Calculated properties

## In$_{2}$Ga$_{4}$As$_{3}$P$_{3}$ in Cm
DFT-LDA results
remark: doubtful: it includes the strain energy of another functional's geometry
energy of mixing from InGa2P3 and InGa2As3 in the Cm structure: 5.488 meV/atom